First-principles data

r2SCAN gives InGa3Sb2As2 in Pmm2 an average distance d_avg from Sb to the 4 nearest atoms of 2.668 angstrom.
HSE06 gives SnZn2SiSbP3 in #1 an average distance d_avg from Sb to the 4 nearest atoms of 2.626 angstrom.
r2SCAN gives BiMg4SbN6 in #8 an average distance d_avg from Sb to the 4 nearest atoms of 2.003 angstrom and an average distance d_avg from Bi to the 4 nearest atoms of 2.122 angstrom.
r2SCAN gives Ga3InSbAs3 in #6 an average distance d_avg from Sb to the 4 nearest atoms of 2.633 angstrom and an average distance d_avg from As to the 4 nearest atoms of 2.528 angstrom.
r2SCAN gives In4NSb2As in #25 an average distance d_avg from Sb to the 4 nearest atoms of 2.782 angstrom.